Calculated properties

- orthorhombic ZrPbF₆ [Cmme, #67], (110) slab, d_slab = 15.6 Å: hybrid DFT (HSE06) mean distance to the closest neighbouring atom 2.102 Å, film thickness t from the outermost nuclear positions 15.04 Å, minimum interatomic distance 1.951 Å
- monoclinic ZnSrOTe [P2₁, #4], In atom occupying a Zn lattice site (In(Zn)), 1/8 substitution: DFT (r2SCAN) ΔE_sub 1.26 eV
- tetragonal Pd₄SrSi₂ [P4₂/mnm, #136], neutral interstitial Sr (Srᵢ), 28 atoms/cell: DFT (r2SCAN) (remark: doubtful: the cell, or its vacuum, may be too small for this result) maximum host-atom displacement 1.604 Å
- Ba5BiSbO2 [Cm]: MACE-MPA-0 (machine-learned potential) enthalpy of formation -1.67 eV/atom
- monoclinic Ga₂InAsSb₂ [Cm, #8]: DFT (PBEsol) θD from the mean sound velocity 246.8 K
- GaSb, Na atom occupying a Ga lattice site (Na(Ga)), 1/16 substitution: PET-OMat-S (machine-learned potential) ΔE_sub 1.27 eV
- trigonal MoSiGe [P3₂12, #153]: DFT (PBEsol) (remark: doubtful: two programs disagree under PBEsol) index of refraction n for 589 nm light 4.694
- hexagonal AlGaPd₂Mg₄ [P6̄m2, #187]: DFT (PBEsol) enthalpy of formation -0.50 eV/atom